Calculated properties

Q: What does HSE give for Li2MgZrSe4 (No. 10)?
A: The mean electron mass is 0.41 electron masses.

Q: What does r2SCAN+SOC give for Ga_In (site 1 of 3) in In6AlSb7 (No. 119) (1 in 12) (remark: doubtful: it includes the strain energy of another functional's geometry)?
A: The substitution energy is 0.10 eV.

Task: estimate the r²SCAN result for a neutral In vacancy in SrPdIn (P31m) (27-atom cell, from the pure elements).
Answer: defect formation energy 1.36 eV

Task: estimate the r2SCAN+D3(BJ) result for the (010) surface of α-HGaO2 (No. 62) (4.5 Å film).
Answer: ionization potential 8.75 eV

Task: estimate the GGA-PBEsol result for Si_As in CuZnAs (No. 36) (1 in 8).
Answer: substitution energy 0.14 eV

Task: estimate the r2SCAN+rVV10 result for Bi3SbP4S4 (No. 1).
Answer: energy of formation -0.12 eV per atom

Q: What does SevenNet-l3i5 (machine-learned potential) give for the (110) surface of Heusler TiNi2Ga (4.1 Å film)?
A: The surface energy is 1.20 J/m².

Task: estimate the MACE-MPA-0 (machine-learned potential) result for V2Fe5Pt (No. 21).
Answer: volume 12.5 Å³ per atom

Q: What does GGA-PBEsol give for LaCoSb2 (No. 129)?
A: The density of states within about 0.2 eV of the Fermi level is 0.596 states/eV per atom, the spin polarisation near the Fermi level is 13.34 % and the largest spin moment on one atom is 0.818 μB.

Task: estimate the SevenNet-0 (machine-learned potential) result for Nb substituting for Pd in A15 V3Pd (Pm-3n) (1 in 8).
Answer: substitution energy 1.39 eV

Task: estimate the DSH result for Be_i⁰ in beryllia (No. 176) (36-atom cell).
Answer: calculated widest gap near the Fermi level 6.475 eV and calculated gap between filled and empty levels 6.475 eV
Experiment gives undoped BeO (P63mc) a band gap of 10.5 eV.

Q: What does r2SCAN+SOC give for Ca3Au8Sn3 (No. 2)?
A: The density of states within about 0.4 eV of the Fermi level is 0.366 states/eV per atom.

Q: What does r²SCAN give for the (101) surface of V3Mo2Rh (No. 123) (8.6 Å film)?
A: The mean distance to the nearest neighbour is 2.504 Å, the distance between the film's outermost nuclei is 7.295 Å and the shortest distance between two atoms is 2.388 Å.

Q: What does GGA-PBEsol give for Sc3Hf5N8 (No. 166)?
A: The density of states within about 0.4 eV of the Fermi level is 0.252 states/eV per atom.

Q: What does HSE12 give for the (010) surface of MgCd2SSe2 (No. 44) (12.6 Å film)?
A: The calculated band gap is 2.91 eV.

Q: What does HSE give for the (100) surface of Cs2MoOF5 (I4mm) (9.7 Å film)?
A: The electron affinity is 2.79 eV.